Relaxed structures from a DFT study of these cases:
- an O vacancy with added NH near the interface of amorphous Al2O3 on amorphous SiO2
- an O vacancy near the interface of amorphous Al2O3 on amorphous SiO2

They can include metastable forms and reference structures, such as a clean host or a free molecule. Learned potentials proposed many of the starting structures, and made any amorphous part.

A periodic cell (Al52HNO147Si35, charge +3, net moment 1 μB), relaxed in r2SCAN:
236
Lattice="11 0 0 0 11 0 0 0 24.3453" pbc="T T T"
Al 5.336 0.981 0.136
Al 2.478 2.888 0.149
Al 2.421 8.338 0.053
O 2.874 6.309 0.188
Si 7.111 7.388 0.252
O 1.037 1.908 0.389
Si 8.882 5.118 0.399
O 4.218 8.66 0.366
O 4.041 2.127 0.524
Al 5.979 4.784 0.557
O 2.402 10.231 0.61
Al 0.915 0.16 0.771
Al 10.501 2.758 0.836
O 7.636 4.327 1.143
O 9.417 1.502 1.196
O 6.043 6.51 1.17
Al 9.833 7.762 1.229
O 8.072 8.269 1.276
O 9.578 6.018 1.604
Al 3.861 9.961 1.626
O 1.844 7.921 1.69
O 5.143 0.17 1.75
O 2.6 3.681 1.797
Al 2.382 6.241 1.928
O 5.415 4.068 2.056
Al 4.143 2.915 2.184
O 10.881 3.506 2.405
O 0.641 10.79 2.514
Al 8.504 1.219 2.596
O 10.514 8.484 2.621
O 7.488 10.801 2.819
Al 10.336 5.135 2.947
Al 5.405 6.738 2.906
Al 1.283 9.113 2.888
Al 7.397 9.055 2.861
Al 7.079 4.074 2.965
O 1.151 5.492 2.962
O 5.788 8.42 2.986
O 7.101 2.253 3.133
Al 1.483 3.621 3.244
O 3.664 6.372 3.191
O 3.086 9.783 3.197
Al 5.919 0.833 3.284
O 4.413 1.968 3.641
O 8.738 4.446 3.652
Al 0.332 0.775 3.931
O 1.624 1.943 3.942
O 6.372 5.568 3.906
O 9.625 1.317 3.98
O 8.388 8.369 4.131
O 10.135 6.235 4.317
Al 10.192 8 4.359
O 2.715 4.021 4.48
O 0.991 8.47 4.537
Al 3.878 10.19 4.713
O 5.55 10.786 4.703
Al 3.009 5.71 4.813
Al 3.168 2.277 5.002
Al 9.434 2.322 5.42
O 10.808 3.415 5.356
Al 9.155 5.124 5.391
O 0.258 10.819 5.475
O 3.002 0.462 5.602
O 3.566 8.735 5.687
O 4.437 5.626 5.765
Al 6.236 5.9 5.754
Al 7.887 8.166 5.851
O 8.362 3.586 6.018
O 8.005 6.335 5.961
Al 1.871 8.258 6.019
O 1.998 6.525 6.194
O 6.11 7.667 6.238
O 9.863 8.314 6.221
O 7.99 9.996 6.172
Al 6.496 10.967 6.248
Al 9.719 10.373 6.467
Al 1.62 0.076 6.605
O 6.591 1.603 6.637
O 9.554 1.206 6.747
O 3.602 2.885 6.688
O 10.308 5.489 6.745
Al 0.049 3.947 7
O 6.133 4.561 7.024
Al 4.722 8.449 6.988
Al 7.117 3.122 7.149
Al 4.371 4.518 7.238
O 5.614 9.936 7.31
O 1.655 9.45 7.401
O 1.638 4.192 7.609
O 1.29 1.418 7.686
Al 9.873 6.909 7.7
Al 1.902 5.899 7.993
Al 2.567 2.756 8.219
O 10.11 10.485 8.242
Al 10.546 1.324 8.315
O 3.683 5.924 8.262
O 10.181 3.127 8.355
O 8.716 8.108 8.514
O 0.458 6.893 8.592
O 3.963 8.77 8.604
O 8.705 5.69 8.733
O 7.398 3.253 8.952
O 4.281 3.638 8.975
Al 2.371 9.325 9.091
Al 5.655 9.63 9.061
Al 8.863 9.707 9.183
Al 8.999 4.049 9.317
Al 7.671 6.963 9.368
O 7.297 10.39 9.449
O 6.186 7.929 9.631
O 5.034 0.208 9.702
Al 5.874 3.657 9.818
O 1.961 2.694 9.905
O 1.907 5.38 9.909
Al 3.825 5.343 10.045
O 2.366 10.834 10.008
O 10.837 1.096 10.209
O 5.692 5.313 10.346
Al 0.718 6.7 10.435
O 1.882 8.129 10.422
Al 6.619 0.718 10.543
Al 1.612 1.264 10.853
O 9.748 4.186 10.892
N 9.636 9.948 10.882
O 8.266 1.278 10.96
O 5.915 2.464 11.134
O 7.771 6.75 11.111
Al 4.014 10.875 11.092
Al 1.607 4.004 11.153
O 4.01 6.801 11.171
Al 5.862 6.986 11.238
O 10.291 7.398 11.166
Si 9.668 0.641 11.287
H 10.207 9.234 11.339
O 3.336 4.138 11.661
Si 3.013 7.993 11.662
O 3.849 9.304 11.732
O 5.784 10.993 11.957
O 3.029 0.954 12.098
O 0.977 5.475 12.115
Si 9.023 7.115 12.112
O 0.98 2.558 12.2
O 7.59 4.003 12.308
Si 9.152 4.354 12.397
Si 6.398 3.018 12.649
O 10.233 0.812 12.773
O 6.031 7.784 12.794
O 9.26 5.826 13.028
O 2.189 7.596 12.983
O 8.579 8.361 13.043
Si 3.668 4.015 13.267
O 5.278 3.953 13.346
Si 10.874 2.189 13.383
Si 6.069 0.28 13.527
O 9.837 3.385 13.463
Si 1.627 6.146 13.474
O 6.799 1.743 13.56
Si 3.222 1.079 13.74
Si 7.095 8.464 13.784
O 3.136 2.668 14.011
O 2.884 5.238 13.982
O 6.912 10.062 14.111
O 4.622 0.451 14.215
O 2.084 0.207 14.459
O 0.536 6.371 14.613
O 0.248 1.882 14.906
O 7.118 7.751 15.229
Si 1.054 0.672 15.626
Si 10.948 6.525 16.107
O 0.157 10.448 16.122
O 9.767 5.45 16.393
O 10.355 8.014 16.359
Si 6.886 7.866 16.822
O 1.863 1.269 16.863
O 1.157 6.265 17.134
O 5.408 7.325 17.199
Si 10.679 9.35 17.214
O 7.095 9.437 17.274
O 8.177 1.18 17.592
O 1.733 3.744 17.631
O 7.791 6.739 17.552
Si 8.824 5.514 17.717
O 8.183 4.011 17.924
O 3.229 8.353 17.913
Si 1.901 2.236 18.136
O 9.443 9.937 18.055
Si 7.977 10.584 18.066
Si 1.878 5.261 18.156
O 3.432 5.713 18.183
Si 4.235 7.125 18.264
O 0.739 8.985 18.366
Si 8.01 2.518 18.561
O 3.32 2.023 18.887
O 9.732 6.04 18.964
Si 2.21 9.01 18.974
O 0.761 1.774 19.228
O 6.531 2.271 19.216
O 2.596 10.531 19.266
O 7.303 10.756 19.544
O 1.146 5.306 19.617
O 9.062 2.449 19.827
O 4.711 7.244 19.826
Si 3.343 0.784 19.931
Si 6.338 0.928 20.129
O 4.841 0.366 20.217
Si 10.708 5.755 20.221
O 2.334 8.123 20.332
Si 0.826 1.412 20.815
Si 3.66 7.498 21.043
O 9.82 4.693 21.058
O 2.397 1.216 21.211
Si 9.574 3.133 21.208
O 10.953 0.139 21.307
O 10.981 6.865 21.335
O 6.626 1.33 21.643
O 0.05 2.575 21.635
O 3.338 6.17 21.898
O 4.296 8.589 22.057
O 9.945 9.012 22.084
O 8.527 2.865 22.409
Si 0.022 7.877 22.573
Si 10.102 10.548 22.57
O 8.68 0.264 22.762
Si 7.687 1.536 22.821
O 1.526 8.315 22.936
O 2.457 4.043 23.253
Si 3.412 5.332 23.275
Si 5.062 9.122 23.342
O 5.13 10.697 23.373
O 6.485 8.351 23.505
O 4.94 4.871 23.576
O 7.989 6.202 23.878
O 10.414 7.421 24.001
O 10.835 10.49 23.985
O 6.845 1.76 24.176
O 9.989 4.127 24.215

A periodic cell (Al52HNO147Si35, charge +4), relaxed in r2SCAN:
236
Lattice="11 0 0 0 11 0 0 0 24.3453" pbc="T T T"
Al 2.413 8.363 0.025
Al 5.336 0.989 0.12
Al 2.486 2.899 0.113
O 2.862 6.342 0.163
Si 7.105 7.402 0.225
O 4.208 8.69 0.342
O 1.036 1.93 0.355
Si 8.866 5.133 0.387
O 4.056 2.151 0.492
Al 5.972 4.804 0.559
O 2.386 10.259 0.578
Al 0.9 0.186 0.737
Al 10.51 2.787 0.807
O 7.627 4.331 1.129
O 9.424 1.526 1.177
O 6.047 6.529 1.162
Al 9.823 7.76 1.208
O 8.068 8.292 1.237
O 9.539 6.025 1.606
Al 3.839 9.983 1.6
O 5.124 0.186 1.731
O 1.858 7.965 1.675
O 2.608 3.691 1.759
Al 2.374 6.283 1.903
O 5.411 4.1 2.063
Al 4.15 2.932 2.157
O 10.878 3.525 2.381
O 0.616 10.832 2.484
Al 8.482 1.239 2.567
O 10.509 8.504 2.585
Al 7.388 9.072 2.817
O 7.473 10.817 2.784
Al 10.306 5.148 2.947
O 1.142 5.509 2.908
Al 5.409 6.761 2.895
Al 1.263 9.157 2.855
Al 7.085 4.089 2.968
O 5.777 8.447 2.96
O 7.078 2.262 3.108
Al 1.492 3.659 3.186
O 3.663 6.399 3.173
O 3.059 9.842 3.17
Al 5.907 0.848 3.255
O 4.394 1.986 3.621
O 8.731 4.417 3.667
Al 0.307 0.822 3.902
O 1.616 1.981 3.899
O 6.349 5.591 3.927
O 9.591 1.329 3.957
O 8.374 8.369 4.082
O 10.143 6.252 4.312
Al 10.183 8.002 4.315
O 2.716 4.056 4.445
O 0.965 8.529 4.506
Al 3.852 10.258 4.673
O 5.534 10.824 4.686
Al 3.023 5.74 4.777
Al 3.146 2.315 4.974
Al 9.108 5.166 5.342
Al 9.397 2.319 5.405
O 10.851 3.3 5.398
O 0.238 10.868 5.452
O 2.984 0.519 5.587
O 3.55 8.791 5.631
O 4.396 5.683 5.825
Al 6.209 5.928 5.759
Al 7.865 8.201 5.793
O 8.379 3.613 6.047
O 7.997 6.372 6.008
Al 1.86 8.316 5.968
O 1.982 6.57 6.115
O 7.972 10.02 6.118
Al 6.495 0.007 6.218
O 6.091 7.712 6.164
O 9.838 8.334 6.18
Al 9.702 10.371 6.434
Al 1.594 0.135 6.579
O 6.584 1.647 6.618
O 9.509 1.195 6.742
O 3.518 2.942 6.678
O 10.291 5.45 6.701
Al 4.723 8.518 6.903
Al 10.979 3.894 7.027
O 6.099 4.58 7.024
Al 7.114 3.16 7.169
Al 4.336 4.525 7.271
O 5.621 9.978 7.291
O 1.662 9.502 7.356
Al 9.802 6.896 7.593
O 1.258 1.437 7.705
O 1.548 4.21 7.681
Al 1.83 5.932 7.827
O 10.093 10.47 8.211
Al 10.509 1.299 8.328
Al 2.518 2.779 8.258
O 3.532 5.853 8.337
O 10.118 3.086 8.382
O 0.44 6.941 8.446
O 8.715 8.091 8.49
O 3.974 8.752 8.533
O 8.72 5.669 8.732
O 7.354 3.28 8.97
O 4.232 3.581 8.967
Al 2.404 9.386 9.02
Al 5.669 9.592 9.032
Al 8.882 9.678 9.187
Al 8.974 4.032 9.362
Al 7.689 6.95 9.363
O 7.3 10.348 9.427
O 6.183 7.891 9.61
O 5.03 0.123 9.723
Al 5.814 3.632 9.837
O 1.893 2.708 9.946
O 2.397 10.854 9.991
Al 3.699 5.318 10.143
O 10.825 1.032 10.219
O 1.736 5.432 10.151
Al 0.662 6.856 10.222
O 1.86 8.203 10.307
O 5.595 5.276 10.381
Al 6.609 0.668 10.546
Al 1.612 1.236 10.875
O 8.259 1.246 10.915
O 9.781 4.147 10.911
N 9.599 9.89 10.88
O 5.891 2.409 11.123
O 7.758 6.709 11.102
O 3.972 6.846 11.131
Al 4.015 10.829 11.132
Al 5.828 6.952 11.214
O 10.301 7.29 11.172
Si 9.633 0.559 11.292
Al 1.486 3.952 11.272
H 10.169 9.22 11.389
Si 2.913 7.978 11.618
O 3.287 4.142 11.681
O 3.699 9.304 11.856
O 5.779 10.931 11.967
O 3.067 0.975 12.092
Si 9.014 7.049 12.111
O 0.929 2.392 12.226
O 7.59 3.968 12.233
Si 9.16 4.299 12.409
O 0.867 5.028 12.543
Si 6.41 2.981 12.62
O 10.14 0.714 12.801
O 1.965 7.413 12.777
O 6.019 7.774 12.766
O 8.573 8.307 13.042
O 9.227 5.775 13.053
O 5.292 3.912 13.322
Si 3.683 4.036 13.284
Si 10.803 2.082 13.403
Si 6.071 0.265 13.53
O 6.835 1.709 13.525
O 9.755 3.275 13.472
Si 1.616 6.02 13.565
Si 3.225 1.11 13.736
Si 7.079 8.443 13.772
O 3.106 2.699 14.014
O 3.027 5.319 14.029
O 6.9 10.034 14.116
O 4.633 0.497 14.22
O 2.094 0.22 14.448
O 0.622 6.417 14.744
O 0.188 1.813 14.93
O 7.092 7.725 15.219
Si 1.065 0.648 15.629
O 0.204 10.403 16.138
Si 10.956 6.532 16.194
O 9.776 5.442 16.43
O 10.318 8.007 16.426
Si 6.874 7.854 16.817
O 1.876 1.271 16.853
O 5.39 7.329 17.195
Si 10.672 9.355 17.244
O 1.128 6.29 17.265
O 7.098 9.425 17.269
O 8.138 1.188 17.595
O 1.727 3.74 17.64
O 7.779 6.731 17.552
Si 8.817 5.511 17.74
O 8.165 4.016 17.941
O 3.188 8.319 17.899
Si 1.895 2.227 18.133
O 9.431 9.974 18.056
Si 7.952 10.591 18.067
Si 1.872 5.238 18.217
O 3.428 5.694 18.23
Si 4.221 7.113 18.265
O 0.711 9.001 18.417
Si 7.993 2.523 18.57
O 3.31 2.018 18.898
O 9.724 6.042 18.986
Si 2.199 9.001 18.978
O 0.75 1.746 19.211
O 6.513 2.276 19.228
O 2.629 10.512 19.246
O 7.273 10.755 19.544
O 1.128 5.234 19.672
O 9.041 2.441 19.835
O 4.718 7.272 19.815
Si 3.328 0.779 19.94
Si 6.32 0.931 20.14
Si 10.693 5.732 20.247
O 4.827 0.375 20.255
O 2.328 8.109 20.329
Si 0.797 1.392 20.803
Si 3.668 7.511 21.035
O 9.764 4.695 21.069
O 2.367 1.186 21.209
Si 9.572 3.128 21.212
O 10.924 0.116 21.27
O 10.995 6.836 21.356
O 6.622 1.367 21.646
O 0.05 2.579 21.613
O 3.352 6.185 21.887
O 4.278 8.62 22.04
O 9.909 8.977 22.095
O 8.537 2.845 22.422
Si 10.08 10.519 22.529
Si 0.004 7.868 22.576
O 8.651 0.229 22.736
Si 7.694 1.519 22.829
O 1.502 8.374 22.912
O 2.45 4.066 23.23
Si 3.409 5.35 23.265
Si 5.058 9.142 23.322
O 5.143 10.716 23.345
O 6.47 8.354 23.474
O 4.931 4.885 23.58
O 7.983 6.214 23.858
O 10.461 7.379 24.017
O 10.809 10.512 23.956
O 6.867 1.739 24.191
O 9.976 4.146 24.19

A periodic cell (Al52HNO147Si35, charge +4), relaxed in r2SCAN:
236
Lattice="11 0 0 0 11 0 0 0 24.3453" pbc="T T T"
Al 2.421 8.334 0.044
Al 5.351 0.968 0.129
Al 2.494 2.874 0.134
O 2.866 6.315 0.178
Si 7.117 7.382 0.247
O 1.046 1.901 0.376
Si 8.879 5.11 0.401
O 4.218 8.663 0.355
O 4.064 2.124 0.507
Al 5.979 4.782 0.563
O 2.4 10.23 0.601
Al 0.914 0.156 0.762
Al 10.52 2.76 0.821
O 7.636 4.312 1.14
O 9.433 1.503 1.203
O 6.049 6.507 1.171
Al 9.84 7.739 1.232
O 8.08 8.261 1.27
O 9.566 5.999 1.615
Al 3.855 9.957 1.618
O 5.142 0.16 1.741
O 1.857 7.929 1.689
O 2.611 3.659 1.786
Al 2.379 6.248 1.919
O 5.42 4.07 2.065
Al 4.158 2.904 2.172
O 10.888 3.502 2.392
O 0.637 10.791 2.509
Al 8.496 1.212 2.595
O 10.523 8.473 2.618
O 7.487 10.79 2.809
O 1.153 5.477 2.942
Al 5.404 6.733 2.903
Al 7.403 9.044 2.852
Al 1.282 9.113 2.886
Al 7.095 4.064 2.973
Al 10.316 5.122 2.968
O 5.792 8.414 2.99
O 7.091 2.237 3.125
Al 1.494 3.621 3.221
O 3.659 6.369 3.189
O 3.083 9.79 3.192
Al 5.917 0.819 3.274
O 4.408 1.955 3.633
O 8.738 4.403 3.676
Al 0.325 0.773 3.928
O 1.623 1.942 3.93
O 6.358 5.564 3.918
O 9.618 1.308 3.976
O 8.394 8.367 4.126
O 10.157 6.233 4.33
Al 10.198 7.984 4.355
O 2.718 4.016 4.476
O 0.99 8.485 4.541
Al 3.871 10.195 4.706
O 5.545 10.787 4.704
Al 2.995 5.711 4.804
Al 3.168 2.27 4.989
Al 9.433 2.324 5.407
O 10.852 3.359 5.371
Al 9.129 5.151 5.366
O 0.253 10.825 5.479
O 2.998 0.468 5.602
O 3.559 8.747 5.689
O 4.417 5.638 5.779
Al 6.223 5.91 5.752
Al 7.881 8.174 5.839
O 7.989 6.347 5.968
Al 1.866 8.263 6.021
O 8.4 3.596 6.056
O 1.991 6.526 6.192
O 6.099 7.68 6.231
O 9.86 8.315 6.225
O 7.984 9.999 6.161
Al 6.499 10.972 6.237
Al 9.714 10.359 6.468
Al 1.617 0.08 6.607
O 6.605 1.615 6.621
O 9.549 1.2 6.743
O 3.59 2.887 6.683
O 10.29 5.473 6.74
Al 0.035 3.931 7.006
O 6.124 4.556 7.005
Al 4.723 8.47 6.979
Al 7.127 3.134 7.156
Al 4.366 4.514 7.243
O 5.62 9.952 7.319
O 1.653 9.454 7.406
O 1.63 4.188 7.613
O 1.287 1.416 7.696
Al 9.87 6.912 7.69
Al 1.892 5.898 7.99
Al 2.557 2.751 8.225
O 10.097 10.492 8.245
Al 10.542 1.32 8.323
O 3.674 5.913 8.27
O 10.174 3.118 8.369
O 8.724 8.11 8.522
O 0.454 6.89 8.583
O 3.966 8.779 8.598
O 8.702 5.686 8.731
O 7.39 3.259 8.956
O 4.276 3.626 8.969
Al 2.369 9.334 9.095
Al 5.663 9.632 9.069
Al 8.889 9.695 9.228
Al 8.995 4.048 9.329
Al 7.673 6.965 9.362
O 7.305 10.373 9.469
O 6.177 7.924 9.623
O 5.048 0.214 9.704
Al 5.866 3.653 9.823
O 1.95 2.695 9.913
O 1.9 5.379 9.909
O 2.375 10.843 10.01
Al 3.813 5.336 10.063
O 10.842 1.097 10.222
O 5.683 5.31 10.346
Al 0.713 6.706 10.428
O 1.885 8.13 10.415
Al 6.629 0.722 10.554
Al 1.615 1.263 10.87
O 8.274 1.304 10.943
O 9.754 4.197 10.899
N 9.611 9.959 10.915
O 5.913 2.467 11.142
O 7.761 6.762 11.108
O 10.285 7.398 11.149
Al 4.023 10.886 11.095
Al 1.589 4.008 11.162
O 4.007 6.799 11.177
Al 5.856 6.983 11.234
Si 9.658 0.629 11.3
H 10.181 9.273 11.404
O 3.327 4.141 11.658
Si 3.013 7.998 11.657
O 3.865 9.301 11.708
O 5.788 0 11.966
O 3.032 0.955 12.104
O 0.975 5.49 12.113
Si 9.023 7.125 12.099
O 0.978 2.562 12.209
O 7.593 4.011 12.306
Si 9.153 4.364 12.403
Si 6.398 3.029 12.653
O 10.216 0.831 12.786
O 6.029 7.797 12.791
O 9.254 5.843 13.026
O 2.189 7.611 12.981
O 8.579 8.366 13.048
Si 3.666 4.023 13.267
O 5.277 3.969 13.341
Si 10.868 2.2 13.394
Si 6.069 0.294 13.535
O 9.844 3.409 13.476
Si 1.628 6.161 13.472
O 6.8 1.756 13.567
Si 3.223 1.087 13.748
Si 7.091 8.481 13.783
O 3.138 2.676 14.012
O 2.883 5.25 13.977
O 6.912 10.072 14.118
O 4.622 0.458 14.223
O 2.082 0.214 14.461
O 0.533 6.386 14.607
O 0.249 1.894 14.915
O 7.111 7.754 15.224
Si 1.052 0.679 15.628
Si 10.953 6.529 16.103
O 0.15 10.454 16.117
O 9.769 5.457 16.392
O 10.358 8.017 16.364
Si 6.886 7.869 16.822
O 1.864 1.26 16.871
O 1.165 6.261 17.124
O 5.404 7.343 17.197
Si 10.681 9.357 17.21
O 7.101 9.44 17.272
O 7.788 6.739 17.545
O 8.174 1.185 17.594
O 1.724 3.735 17.635
Si 8.832 5.522 17.719
O 8.195 4.018 17.932
O 3.209 8.333 17.909
Si 1.898 2.229 18.143
Si 1.879 5.254 18.148
O 9.44 9.938 18.052
Si 7.976 10.591 18.068
O 3.438 5.699 18.17
Si 4.23 7.114 18.259
O 0.738 9.003 18.37
Si 8.019 2.525 18.564
O 3.32 2.022 18.894
O 9.739 6.061 18.959
Si 2.209 9.01 18.979
O 0.762 1.76 19.235
O 6.537 2.277 19.218
O 2.624 10.523 19.264
O 7.3 10.759 19.545
O 1.15 5.314 19.608
O 9.061 2.439 19.833
O 4.706 7.238 19.819
Si 3.344 0.787 19.942
Si 6.339 0.933 20.13
O 4.845 0.375 20.234
Si 10.713 5.759 20.218
O 2.332 8.119 20.333
Si 0.821 1.395 20.824
O 9.814 4.691 21.033
Si 3.662 7.494 21.042
O 2.397 1.207 21.218
Si 9.587 3.133 21.207
O 10.974 0.102 21.294
O 10.994 6.848 21.35
O 6.63 1.36 21.641
O 0.05 2.564 21.639
O 3.336 6.169 21.897
O 4.297 8.588 22.05
O 9.918 8.983 22.11
O 8.526 2.877 22.403
Si 10.104 10.524 22.545
Si 0.007 7.864 22.585
O 8.69 0.267 22.73
Si 7.703 1.535 22.819
O 1.51 8.351 22.929
O 2.458 4.04 23.249
Si 3.411 5.33 23.273
Si 5.069 9.117 23.334
O 5.152 10.692 23.356
O 6.487 8.341 23.499
O 4.938 4.872 23.582
O 7.996 6.195 23.877
O 10.457 7.376 24.025
O 10.816 10.497 23.981
O 6.873 1.737 24.182
O 9.983 4.117 24.201

A periodic cell (Al52HNO147Si35, charge +3, net moment 1 μB), relaxed in r2SCAN:
236
Lattice="11 0 0 0 11 0 0 0 24.3453" pbc="T T T"
Al 2.42 8.369 0.036
Al 5.333 1.006 0.126
Al 2.48 2.915 0.129
O 2.88 6.337 0.177
Si 7.107 7.412 0.233
O 1.036 1.939 0.368
Si 8.878 5.146 0.387
O 4.216 8.691 0.354
O 4.044 2.158 0.51
Al 5.982 4.81 0.553
O 2.396 10.263 0.589
Al 0.908 0.192 0.748
Al 10.504 2.791 0.817
O 7.637 4.349 1.134
O 9.42 1.532 1.18
O 6.047 6.536 1.163
Al 9.828 7.786 1.207
O 8.069 8.301 1.247
O 9.559 6.047 1.598
Al 3.853 9.993 1.607
O 5.135 0.2 1.74
O 1.853 7.958 1.678
O 2.605 3.713 1.773
Al 2.386 6.278 1.913
O 5.415 4.102 2.054
Al 4.145 2.945 2.17
O 10.881 3.532 2.392
O 0.63 10.832 2.493
Al 8.498 1.248 2.574
O 10.512 8.515 2.592
Al 7.392 9.085 2.83
O 7.483 10.829 2.795
Al 10.33 5.161 2.93
O 1.146 5.522 2.928
Al 5.413 6.767 2.899
Al 1.275 9.156 2.863
Al 7.08 4.101 2.961
O 5.784 8.453 2.964
O 7.096 2.279 3.116
Al 1.491 3.659 3.213
O 3.67 6.404 3.182
O 3.073 9.835 3.175
Al 5.916 0.865 3.266
O 4.41 2.002 3.631
O 8.739 4.46 3.647
Al 0.324 0.825 3.907
O 1.63 1.982 3.911
O 6.366 5.595 3.915
O 9.608 1.339 3.964
O 8.381 8.377 4.09
O 10.134 6.257 4.305
Al 10.189 8.021 4.323
O 2.721 4.063 4.454
O 0.98 8.511 4.508
Al 3.868 10.251 4.682
O 5.547 10.824 4.685
Al 3.033 5.742 4.796
Al 3.16 2.324 4.991
Al 9.414 2.324 5.419
O 10.826 3.361 5.375
Al 9.134 5.147 5.363
O 0.253 10.863 5.449
O 2.999 0.514 5.587
O 3.564 8.781 5.635
O 4.422 5.677 5.81
Al 6.228 5.924 5.759
Al 7.879 8.199 5.807
O 8.36 3.61 6.015
O 8.014 6.366 5.991
Al 1.873 8.308 5.977
O 1.998 6.568 6.142
O 7.988 10.022 6.129
Al 6.503 0.007 6.225
O 6.109 7.707 6.175
O 9.851 8.335 6.179
Al 9.717 10.392 6.437
Al 1.609 0.133 6.578
O 6.584 1.642 6.62
O 9.527 1.206 6.747
O 3.548 2.938 6.684
O 10.31 5.472 6.705
Al 4.733 8.505 6.916
Al 0.012 3.918 7.014
O 6.119 4.588 7.032
Al 7.114 3.152 7.158
Al 4.353 4.531 7.266
O 5.627 9.97 7.284
O 1.674 9.502 7.354
Al 9.822 6.907 7.607
O 1.273 1.444 7.691
O 1.576 4.219 7.666
Al 1.861 5.933 7.882
O 10.116 10.47 8.21
Al 10.528 1.312 8.322
Al 2.543 2.788 8.251
O 3.579 5.873 8.326
O 10.141 3.106 8.361
O 0.449 6.955 8.462
O 8.714 8.099 8.48
O 3.982 8.758 8.541
O 8.731 5.683 8.726
O 7.376 3.28 8.96
O 4.256 3.601 8.974
Al 2.414 9.39 9.021
Al 5.674 9.603 9.028
Al 8.869 9.696 9.148
Al 8.992 4.041 9.342
Al 7.695 6.955 9.365
O 7.304 10.372 9.414
O 6.199 7.907 9.614
O 5.031 0.133 9.718
Al 5.839 3.645 9.83
O 1.916 2.721 9.933
O 2.4 10.86 9.987
Al 3.734 5.327 10.123
O 1.764 5.446 10.107
O 10.83 1.044 10.201
Al 0.679 6.857 10.241
O 1.872 8.211 10.311
O 5.629 5.291 10.377
Al 6.612 0.677 10.537
O 8.263 1.238 10.927
Al 1.621 1.255 10.855
O 9.785 4.152 10.896
N 9.623 9.894 10.857
O 5.906 2.417 11.115
O 7.779 6.716 11.101
O 3.992 6.855 11.123
Al 4.019 10.832 11.127
Al 5.846 6.966 11.218
O 10.316 7.309 11.185
Si 9.656 0.589 11.277
Al 1.517 3.969 11.252
H 10.176 9.2 11.359
Si 2.93 7.981 11.618
O 3.312 4.159 11.671
O 3.704 9.313 11.86
O 5.787 10.936 11.959
O 3.079 0.984 12.084
Si 9.025 7.052 12.123
O 0.946 2.399 12.21
O 7.601 3.974 12.228
Si 9.173 4.3 12.397
O 0.88 5.025 12.523
Si 6.422 2.986 12.615
O 10.171 0.709 12.784
O 1.979 7.411 12.77
O 6.034 7.775 12.768
O 8.586 8.313 13.039
O 9.242 5.77 13.051
O 5.304 3.915 13.32
Si 3.695 4.046 13.275
Si 10.825 2.087 13.387
Si 6.083 0.266 13.522
O 6.844 1.712 13.519
O 9.759 3.261 13.451
Si 1.617 6.011 13.548
Si 3.238 1.118 13.726
Si 7.096 8.441 13.771
O 3.119 2.706 14.004
O 3.034 5.322 14.024
O 6.914 10.038 14.108
O 4.645 0.503 14.213
O 2.11 0.228 14.445
O 0.632 6.416 14.735
O 0.201 1.817 14.916
O 7.107 7.734 15.223
Si 1.077 0.654 15.623
O 0.219 10.408 16.134
Si 10.964 6.537 16.183
O 9.786 5.446 16.423
O 10.326 8.012 16.416
O 1.88 1.287 16.847
Si 6.887 7.862 16.816
O 5.408 7.324 17.201
Si 10.682 9.356 17.239
O 1.133 6.299 17.26
O 7.106 9.433 17.27
O 8.155 1.193 17.589
O 1.739 3.756 17.639
O 7.793 6.74 17.556
Si 8.824 5.513 17.731
O 8.166 4.019 17.927
O 3.217 8.343 17.902
Si 1.904 2.242 18.127
O 9.448 9.981 18.054
Si 7.968 10.596 18.062
Si 1.88 5.255 18.215
O 3.434 5.712 18.232
Si 4.235 7.128 18.268
O 0.724 8.994 18.407
Si 7.996 2.526 18.563
O 3.318 2.028 18.89
O 9.726 6.027 18.987
Si 2.21 9.009 18.972
O 0.758 1.765 19.208
O 6.519 2.281 19.221
O 2.614 10.528 19.246
O 7.29 10.763 19.539
O 1.139 5.248 19.674
O 9.052 2.461 19.827
O 4.727 7.278 19.823
Si 3.339 0.784 19.928
Si 6.331 0.937 20.133
O 4.835 0.376 20.233
Si 10.701 5.74 20.245
O 2.338 8.123 20.327
Si 0.814 1.412 20.797
Si 3.672 7.521 21.037
O 9.791 4.702 21.09
O 2.381 1.203 21.202
Si 9.57 3.135 21.21
O 10.921 0.154 21.289
O 10.989 6.864 21.338
O 6.626 1.347 21.644
O 0.057 2.59 21.614
O 3.359 6.192 21.891
O 4.288 8.624 22.047
O 9.943 9.012 22.075
O 8.547 2.846 22.424
Si 0.025 7.885 22.566
Si 10.089 10.548 22.557
O 8.655 0.24 22.764
Si 7.687 1.529 22.826
O 1.526 8.34 22.921
O 2.458 4.072 23.236
Si 3.418 5.356 23.268
Si 5.059 9.151 23.33
O 5.129 10.724 23.364
O 6.477 8.37 23.484
O 4.943 4.889 23.573
O 7.982 6.223 23.863
O 10.424 7.423 23.994
O 10.831 10.51 23.967
O 6.852 1.767 24.182
O 9.992 4.162 24.205
